{"formula": "SnMgAg₂S₄", "sg": "#111", "xc": "r2SCAN", "wavenumber of the strongest IR band [cm⁻¹]": 328, "maximum IR mode intensity [km/mol per formula unit]": 1159, "summed intensity of all IR-active modes per unit volume [km/mol per Å³]": 11.09, "ratio of strongest-line to total infrared intensity (I_max/I_tot) [%]": 55, "highest zone-centre vibrational wavenumber excluding the longitudinal-optical (LO) shift [cm⁻¹]": 343}
{"formula": "MnWB₂", "sg": "#38", "xc": "r2SCAN", "max. atomic moment [μ_B]": 2.60, "magnetization [T]": 0.00, "magnitude of the spin polarisation of the Fermi-level density of states [%]": 0.00, "energy of the lowest non-ferromagnetic order relative to the ferromagnetic state [meV per magnetic atom]": -53}
{"formula": "Rh2As", "sg": "Fm-3m", "xc": "PBEsol", "crystallographic density Dx [g/cm^3]": 10.26, "energy relative to competing phases [meV atom⁻¹]": -75, "density of states at the Fermi level [per eV per atom]": 0.34}
{"formula": "CeO", "sg": "#225", "xc": "r2SCAN", "formation energy per atom [eV/atom]": -3.08}
{"formula": "RuY₆O₁₂", "sg": "#148", "xc": "r2SCAN", "remark": "the magnetic order is undecided", "magnetic moment [Bohr magnetons per atom]": 0.11}
{"formula": "SnHgCu₂SeS₃", "sg": "#8", "xc": "HSE06", "computed bandgap energy [eV]": 0.55}
{"formula": "TiFeO₃", "sg": "#9", "xc": "r2SCAN+U with independent particles and r2SCAN+U's gap, at long wavelengths", "IPA birefringence Δn(0) in the static limit": 0.184, "static refractive index in the independent-particle approximation": 2.45, "experimental value": "TiFeO3 (ilmenite, R-3): refractive index = 2.7 (at 589 nm, in the basal plane)"}
{"formula": "Au₁₃Li₃", "sg": "#38", "case": "(122) face", "xc": "r2SCAN", "surface energy [J m-2]": 0.93}